## orthorhombic dibarium silicate (Pnma, #62), (011) slab
r2SCAN+rVV10 results
surface energy σ: 1.0 J/m²